When Cr_Si in 4H-SiC (4H polytype, charge 0, spin 1, on the quasi-cubic site of Si, about C3v symmetry, nucleus: C with 3 Si at 1.88 Å and 1 Cr at 1.97 Å, 1.97 Å from the atom with the most spin) is calculated with HSE06, the ¹³C hyperfine tensor eigenvalue with the smallest absolute value is -22.2 MHz, the principal ¹³C hyperfine coupling constant of intermediate magnitude is -22.2 MHz, the principal ¹³C hyperfine coupling constant of largest magnitude is -25.5 MHz and the core polarisation term of the ¹³C isotropic HFCC is 4.20 MHz.